DFT results

HSE06 fit to orders, Monte Carlo run on rhombohedral MgMoF6 (R-3) finished: Curie temperature by the fit to orders in HSE06 = 1 K